Simulation summary

## ordered Ge₀.₇₅Sn₀.₂₅S₂ [P-4m2], fixed Hf₃SnS₈ cell
GGA-PBE results
average nearest-neighbor distance: 2.464 Å
mean Ge-site bond distance (CN = 4): 2.446 Å

## strontium cobaltate (SrCoO₃) [Pm-3m], fixed SrSnO₃ cell
GGA-PBEsol results
average nearest-neighbor distance: 2.201 Å
mean Co-site bond distance (CN = 6): 2.033 Å

## HfSeTe, 2D sheet, +2.4% equibiaxial in-plane strain
GGA-PBE results
average nearest-neighbor distance: 2.774 Å
vertical height h between the lowest and highest atoms: 3.605 Å
minimum first-shell distance around Hf: 2.707 Å
maximum distance from Hf to its first-shell neighbors: 2.915 Å

## ordered Sc₀.₅In₀.₅N [C2/m], (001)-plane biaxial strain: -2.25%, cell clamped out of plane
GGA-PBEsol results
average nearest-neighbor distance: 2.211 Å
minimum first-shell distance around Sc: 2.181 Å
maximum distance from Sc to its first-shell neighbors: 2.268 Å

## dithallium selenide (Tl₂Se), 2D sheet
r2SCAN meta-GGA results
average nearest-neighbor distance: 3.024 Å
vertical height h between the lowest and highest atoms: 3.540 Å
length of lattice vector a: 4.247 Å
mean Se-site bond distance (CN = 6): 3.024 Å

## Cd2SeTe [R-3m], on the lattice of Sn2SeTe
GGA-PBEsol results
average nearest-neighbor distance: 3.019 Å
mean Cd-site bond distance (CN = 6): 3.054 Å

## ReSSe [P3m1], on the lattice of WSSe
PBE+D3(BJ) results
average nearest-neighbor distance: 2.450 Å
mean Re-site bond distance (CN = 6): 2.469 Å

## MnFeCoNi [Pmmm], fixed MnFePtNi cell
GGA-PBE results
average nearest-neighbor distance: 2.629 Å
mean Co-site bond distance (CN = 12): 2.648 Å

## gallium monophosphide (GaP) [F-43m], fixed GaAs cell
r2SCAN meta-GGA results
average nearest-neighbor distance: 2.454 Å
mean P-site bond distance (CN = 4): 2.454 Å

## InAl3As3Sb [Ima2], on the lattice of GaAl3As3Sb
GGA-PBEsol results
average nearest-neighbor distance: 2.473 Å
mean In-site bond distance (CN = 4): 2.613 Å

## rutile FeF2 [P42/mnm], +2% biaxial strain in the (001) plane, other dimensions held
r2SCAN meta-GGA results
remark: doubtful
average nearest-neighbor distance: 2.002 Å
minimum first-shell distance around Fe: 2.001 Å

## LaMn₄Al₈ [I4/mmm], (001)-plane biaxial strain: -2.25%, cell clamped out of plane
GGA-PBEsol results
average nearest-neighbor distance: 2.589 Å
minimum first-shell distance around La: 2.951 Å
maximum distance from La to its first-shell neighbors: 3.314 Å